First-principles data

We ran DFT-r2SCAN on the (20-21) surface of NiAs-type CrSb (P63/mmc) and found that its surface energy is 1.2 J/m².

When As2 Ge1 K2(010) (Ibam) is calculated with DFT-r2SCAN, the surface energy is 0.2 J/m².

We ran DFT-r2SCAN on Al1 C4 Hf2 In2(0001) (P63/mmc) and found that its surface energy is 0.2 J/m².

When Ag2 S1 Sn1 Te3 Zn1(130) (Cm) is calculated with r2SCAN+rVV10, the surface energy is 0.4 J/m².